DFT results

Ga at the symmetric Σ7 [-111] tilt grain boundary on the (321) plane in bcc Mo (replacing the least crowded molybdenum atom, one solute atom for every 0.93 nm²) was studied in r2SCAN (remark: this method missed its lab check), where its solute binding energy relative to a substitutional site in bulk Mo, negative if bound equals -0.15 eV.